Simulation summary

At the GGA-PBE level, the point defect Va_C× in C1 N2 Ti3 (space group #164) (24-atom host supercell) shows a DOS within ~0.4 eV of EF of 0.394 states/eV per atom.
According to WC, Pt3 S6 Zn1 (space group #65) has a DOS within ~0.4 eV of EF of 0.164 states/eV per atom.
At the AM05 level, C2 Mo1 Nb1 (space group #164) shows a DOS within ~0.4 eV of EF of 0.621 states/eV per atom.
According to GGA-PBE, C3 Hf1 Nb2 Ta1 (space group #160) has a DOS within ~0.4 eV of EF of 0.436 states/eV per atom.
According to GGA-PBEsol, a neutral Zr vacancy in ZrTi2N3 (space group P-3m1) (24-atom cell) has a DOS within ~0.4 eV of EF of 0.351 states/eV per atom.
At the GGA-PBE level, the point defect Va_Te× (next to 3 Ni) in Ni1 Pt1 Te2 (space group #160) (biaxial ε∥ = +1.5% on (0001), 28 atoms/cell) shows a DOS within ~0.4 eV of EF of 0.535 states/eV per atom.
According to BLYP, the point defect Ge_Al (next to 8 Al, 1 Ti and 3 W) in Al6 Ti1 W1 (space group #12) (on 1 of 18 sublattice sites) has a DOS within ~0.4 eV of EF of 0.339 states/eV per atom.
According to GGA-PBEsol, Ir2 Si2 Zn1 (space group #164) has a DOS within ~0.4 eV of EF of 0.307 states/eV per atom.
At the r²SCAN level, Al3 Co1 Ni2 (space group #164) shows a DOS within ~0.4 eV of EF of 0.570 states/eV per atom.
At the GGA-PBE level, N substituting for C (next to 4 Si) in TaSiC2 (space group P63mc) (12.5% N) shows a DOS within ~0.4 eV of EF of 0.302 states/eV per atom.
At the GGA-PBEsol level, a neutral Si vacancy (next to 4 Ge) in Si2CGe (space group P3m1) (32-atom cell) (remark: doubtful) shows a DOS within ~0.4 eV of EF of 0.168 states/eV per atom.
According to GGA-PBEsol, Pd (space group Fm-3m) (remark: doubtful) has a DOS within ~0.4 eV of EF of 1.618 states/eV per atom.
According to GGA-PBEsol, Ag substituting for Pt in PtHg2 (space group P4/mmm) (1 in 8) has a DOS within ~0.4 eV of EF of 0.315 states/eV per atom.
At the GGA-PBEsol level, the point defect Ti_Si× (site 2 of 3) in ordered TiSi₀.₇₅Ge₀.₂₅ (space group #10) (32-atom host supercell) shows a DOS within ~0.4 eV of EF of 0.688 states/eV per atom.
At the WC level, Pd1 Se1 Te1 (space group #156) shows a DOS within ~0.4 eV of EF of 0.436 states/eV per atom.
At the r2SCAN+rVV10 level, the point defect Ti_Ga× in Ga4 Ti2 Y1 (space group #139) (28-atom host supercell) shows a DOS within ~0.4 eV of EF of 0.739 states/eV per atom.
According to GGA-PBEsol, C1 Ge1 Si10 Sn4 (space group #8) has a DOS within ~0.4 eV of EF of 0.212 states/eV per atom and a ΔE_mix vs. Cm Sn₂GeSi₅ and Cm Sn₂CSi₅ of 30.82 meV per atom.
According to GGA-PBEsol, Hf3 O1 Ti3 (space group #8) has a DOS within ~0.4 eV of EF of 0.859 states/eV per atom.
At the RPBE level, a sheet of S5 Se1 Ti3 shows a DOS within ~0.4 eV of EF of 0.190 states/eV per atom.
At the r2SCAN+rVV10 level, the point defect Sb_Te (site 1 of 3) in Nb2 Se5 Te3 W2 (space group #156) (on 1 of 9 sublattice sites) (remark: doubtful) shows a DOS within ~0.4 eV of EF of 0.523 states/eV per atom.
According to LDA, CuPt-type GaAs₀.₅Sb₀.₅ has a DOS within ~0.4 eV of EF of 0.044 states/eV per atom.
At the GGA-PBEsol level, the point defect Hᵢ× in Ag1 Pt2 Zn1 (space group #47) (32-atom supercell at +1% (100) epitaxial strain, {100} in tetragonal indexing) shows a DOS within ~0.4 eV of EF of 0.343 states/eV per atom.
According to r2SCAN+D3(BJ)-ATM, Nb1 Sn1 Te4 (space group #10) has a DOS within ~0.4 eV of EF of 0.450 states/eV per atom.
According to GGA-PBE, Al6 In3 Zn1 (space group #1) (remark: doubtful) has a DOS within ~0.4 eV of EF of 0.404 states/eV per atom.
At the r²SCAN level, Hf4 S1 Se4 Te3 (space group #156) shows a DOS within ~0.4 eV of EF of 0.127 states/eV per atom.
According to LDA (VWN), Al substituting for Co (next to 3 Co, 4 Ge, 3 Ru and 1 Si) in Ru2Co5Ge2Si2 (space group P3m1) (20% Al) has a DOS within ~0.4 eV of EF of 0.889 states/eV per atom, a spin polarization around the Fermi energy of -22.18 %, a total spin magnetic moment of the cell of 1.955 μB and a maximum local spin moment of 0.963 μB.
At the GGA-PBEsol level, the point defect Va_Zn× in Al2 Zn1 (space group #164) (24-atom host supercell) shows a DOS within ~0.4 eV of EF of 0.388 states/eV per atom.
At the GGA-PBE level, V3 Zr1 (space group #225) shows a DOS within ~0.4 eV of EF of 1.804 states/eV per atom, an ω_max(Γ) of the simulation cell of 226.4 1/cm, a direction-averaged Drude plasma frequency of 6.106 eV, a mean ρ0 × λ over crystal directions of 4.989 10⁻¹⁶ Ω m² and a mixing energy relative to V and Zr in the Im3̄m structure of 172.6 meV per atom.
According to optB88-vdW, the point defect Ga_Si (site 4 of 6) in Ir1 Pd1 Si2 (space group #25) (x_Ga = 8.33%) has a DOS within ~0.4 eV of EF of 0.311 states/eV per atom.
At the LDA level, the point defect Cuᵢ× in Se2 V1 (space group #164) (24-atom host supercell) shows a DOS within ~0.4 eV of EF of 0.703 states/eV per atom, a total spin magnetic moment of the cell of 0.004 μB and a maximum local spin moment of 0.018 μB.
According to LDA, a sheet of NbSnPtSe6 has a DOS within ~0.4 eV of EF of 0.385 states/eV per atom.
At the optB88-vdW level, Pt1 Se4 Ta1 (space group #164) shows a DOS within ~0.4 eV of EF of 0.336 states/eV per atom.